Computed values

We ran r2SCAN on H at the (11-22)[1-100] symmetric tilt grain boundary in hcp Ru (interstitial, 1.06 solute atoms per nm²) and found that its minimum H-Ru distance is 1.89 Å, its QTAIM (Bader) atomic charge of the H solute is -0.19 e and its change in grain boundary normal expansion with respect to the clean boundary is 0.01 Å.